Calculated properties

At the r²SCAN level, W-doped Σ5 (001) twist grain boundary in bcc Mo (1 solute atom per 0.99 nm²) (remark: only its sign was checked against measurements) shows a change in Griffith work of interfacial separation per solute atom (Rice-Wang, negative if embrittling), solute at the energetically preferred site on either fracture surface of -0.02 eV and a change in work of separation per area, solute in the most favourable surface site on either side of the fracture of 0.00 J/m².
At the RPBE level, P segregated at the Σ5 (310)[001] symmetric tilt grain boundary in fcc Cu (1 solute atom per 0.81 nm²) (remark: only its sign in r2SCAN was checked against measurements) shows a change in Griffith work of interfacial separation per solute atom (Rice-Wang, negative if embrittling), solute at the energetically preferred site on either fracture surface of -0.70 eV.
According to r²SCAN, tin segregated at the Mo(001)∥TiN(001) coincidence interface (one solute atom per 0.79 nm², with TiN strained -0.7% and -0.7% to fit a 8:9 surface-cell match at 45° rotation) (remark: this method missed its lab check; an idealized interface, with no sites tried inside the TiN) has a change in Griffith work of interfacial separation per solute atom (Rice-Wang, negative if embrittling), solute on the molybdenum fracture surface of -1.66 eV and a change in ideal work of separation per area, solute remaining on the Mo surface of -0.33 J/m².
According to r²SCAN, chlorine at the (10-13)[1-210] symmetric tilt grain boundary in hcp ruthenium (1 solute atom per 0.67 nm²) (remark: only its sign was checked against measurements; the host has moments that may be an artifact) has a Rice-Wang ΔW_sep per solute, no solute migration to a better surface site after cleavage (< 0 embrittling) of -4.35 eV and a change in work of separation per unit area (solute left in its as-cleaved position) of -1.05 J/m².